Calculations on TiNb2Mo5 (space group I4/mmm) with SCAN+rVV10 yield a volume of 16 Å³/atom.
Calculations on Te replacing Zn (6-fold site) in tetragonal Zn2TiO4 (zinc orthotitanate) (space group No. 95) (sublattice concentration 1/8) with HSE06 hybrid DFT yield a computed gap between filled and empty levels of 1.381 eV, a net spin moment of the cell of 2 μB and a largest spin moment on one atom of 0.737 μB.
Calculations on Cl replacing O (next to 2 Al, 1 Fe and 1 Mg) in orthorhombic MgFeAlO4 (magnesium iron aluminum oxide) (space group No. 74) (sublattice concentration 1/16) with r2SCAN meta-GGA (remark: doubtful: two programs disagree under PBEsol) yield a computed widest gap near the Fermi level of 1.514 eV.
Calculations on the (11-20) surface of NiCuAl2 (space group R3m) (5.5 Å film) with DFT (PBEsol) (remark: doubtful) yield a density of states within about 0.2 eV of the Fermi level of 0.685 states/eV per atom.
With r²SCAN+D3(BJ), we obtain for S substituting for O (site 2 of 3) in BaSiO3 (space group P212121) (1 in 24) a substitution energy of 2.9 eV.
With PBEsol+DMFT, we obtain for cubic perovskite BaMoO3 a largest lasting moment of a d shell in the paramagnet of 0.491 μB and a largest instantaneous moment of a d shell of 1.790 μB.
With DFT (PBEsol), we obtain for the (11-20) surface of hexagonal ZnMoN2 (zinc molybdenum nitride) (space group No. 194) (slab thickness = 5.8 Å) (remark: doubtful: the gap is so narrow that the bands may be crossed or inverted) a computed smallest direct gap of 0.137 eV.
Calculations on a neutral Y vacancy in Y2Rh3Au (space group R-3m) (24-atom cell) with v2-sregTM yield a density of states within about 0.4 eV of the Fermi level of 0.784 states/eV per atom.
Calculations on trigonal MgZrSb2 (magnesium zirconium antimonide) (space group No. 164) with DFT-LDA yield a density of states within about 0.4 eV of the Fermi level of 0.357 states/eV per atom.
With MACE-MPA-0 (machine-learned potential), we obtain for Nb4Mn5Al (space group P4/mmm) an energy of formation of -0.2 eV/atom.
With HISS, we obtain for the (101) surface of tetragonal La3Ta2N6 (lanthanum tantalum nitride) (space group No. 139) (slab thickness = 7.9 Å) a computed smallest direct gap of 0.308 eV.
Calculations on the orthorhombic Cu2SiSeTe2(010) surface (space group No. 36) (slab thickness = 3.5 Å) with WC (remark: doubtful: it includes the strain energy of another functional's geometry) yield a surface energy of 0.4 J/m2.